* amorphous SiO2 film surface with an areal OH density of 4.1/nm², reaction O-[C3H9Si]* + Ru(EtCp)(NC4H4) → O-Ru(NC4H4)* + [C3H9Si]EtCp (Ru(EtCp)(NC4H4) = (ethylcyclopentadienyl)(pyrrolyl)ruthenium) at a full inhibitor layer of (dimethylamino)trimethylsilane (bound by SiMe3(NMe2) + H* → SiC3H9* + C2H7N; 2.8 per nm²), supercell area 1.45 nm², p_gas = 10 Pa: transition-state theory on optB88-vdW//r²SCAN+rVV10 (remark: not checked against measurements; from a constrained structure, not a true saddle; one patch of a glass that a learned potential made; the slab has a lower form; with estimated vibrations) log10 of the rate constant from the adsorbed state in s⁻¹ at 250 °C -31.7